DFT results

- BiInSe2Te (R3m): DFT (LDA) theoretical Eg (direct) 0.400 eV
- Cu2ZnPbS4 (Pmn2_1, #31): WC N(E) within ~0.4 eV of EF 0.402 states/eV per atom
- CsW3Cl9 (P-3, #147), ε_biax = -0.8% in the (0001) plane: DFT (r2SCAN) lattice strain perpendicular to the (0001) planes 0.563 %
- InCrO3 (R3c, #161), ε_biax = -1% in the (11-20) plane: DFT (LDA) magnetic moment 0.60 μB per atom
- InGaAl2P4 (R3m, #160), ε_biax = -3% in the (0001) plane: DFT (PBEsol) cell parameter a 3.814 Å, cell length c 39.27 Å, D_calc 3.649 g/cc, average nearest-neighbor distance 2.359 Å, shortest bond length from Al to its first coordination sphere 2.345 Å, largest Al–ligand distance in the first coordination shell 2.363 Å
- Sn2GeSiO8 (P2/m, #10), ε_biax = +2.25% in the (001) plane: HSE06@PBE theoretical band gap Eg 2.62 eV
- AgBiO2 (Pmc2_1, #26), +2% biaxial (001) strain at constant perpendicular cell length: DFT (PBE) average nearest-neighbor distance 2.286 Å, shortest bond length from Ag to its first coordination sphere 2.432 Å, largest Ag–ligand distance in the first coordination shell 2.639 Å
- cubic perovskite BaNbO3 (Pm-3m, #221): DFT (PBE) VRH Poisson's ratio 0.277, longitudinal sound velocity vl (polycrystalline) 6.607 km/s, transverse sound velocity vt of the polycrystalline aggregate 3.672 km/s, Debye temperature from elastic wave velocities 505.3 K
- MgAl4SnN6 (Cm, #8): DFT (PBEsol) D_calc 4.035 g/cc, average nearest-neighbor distance 1.913 Å, cell parameter a 5.567 Å, lattice parameter b 9.655 Å, cell length c 5.130 Å, interaxial angle β in the conventional cell 90.11 °
- ZnGa2S4 (I-4), on the lattice of ZnGa2Se4: DFT (PBEsol) theoretical band gap Eg 1.84 eV
- InScO3 (P6_3/mmc, #194), +1.5% biaxial (0001) strain at constant perpendicular cell length: DFT (PBEsol) (remark: doubtful) hole effective mass (harmonic mean over directions) 0.646 m_e
- aluminum orthoniobate (Pnc2, #30), ε_biax = -1.5% in the (100) plane: MACE-MPA-0 (machine-learned potential) wavenumber of the lowest-lying optical phonon at the Brillouin zone centre (negative if imaginary) 135.7 cm^-1
- InAuO (Cmme, #67): PBE+D3 N(E) within ~0.4 eV of EF 0.140 states/eV per atom
- MnCoIr (Imma, #74): SevenNet-l3i5 (machine-learned potential) (remark: not the ground state) ΔHf 0.22 eV atom⁻¹
- Cr2VAs2I2 (C2/m, #12): MACE-MPA-0 (machine-learned potential) wavenumber of the lowest-lying optical phonon at the Brillouin zone centre (negative if imaginary) 62.07 cm^-1
- rutile nickelous fluoride: DFT (r2SCAN) (remark: not the ground state) theoretical band gap Eg 2.16 eV [measured: band gap = 9.0 eV]